DFT results

Diffusion of interstitial fluorine in pentatitanium trisilicide (Ti₅Si₃) (#193) (highest saddle point along the three-dimensional migration path, F adjacent to 2 Si and 3 Ti) was studied in r2SCAN, where its d_min(F-Si) equals 1.84 angstrom, its d_min(F-Ti) equals 2.05 angstrom, its F offset from the nearest ideal Si position equals 1.36 angstrom and its jump length of F equals 1.51 angstrom.